Sr2RuZnO6 (I4/m)
functional: r²SCAN
electronic DOS in a window of about ±0.4 eV centered on the Fermi energy: 0.324 states/eV per atom
spin polarisation of the electronic states near the Fermi level: 96.40 %
largest local spin magnetic moment μ_spin: 1.208 μB

HfIrCu4 (F-43m), substitutional gold impurity at the iridium site, 1 in 4
functional: PBEsol
electronic DOS in a window of about ±0.4 eV centered on the Fermi energy: 0.536 states/eV per atom

ThCr2Si2-type BaRh2As2 (I4/mmm)
functional: PBEsol
electronic DOS in a window of about ±0.4 eV centered on the Fermi energy: 0.651 states/eV per atom

Ag5Cu3 (Pmm2)
functional: HSE06
electronic DOS in a window of about ±0.4 eV centered on the Fermi energy: 0.223 states/eV per atom